SevenNet-l3i5 (machine-learned potential) gives MgTi2Ir3 (P4/mmm) (remark: without LO-TO splitting) an ω_max(Γ) of 284 cm-1.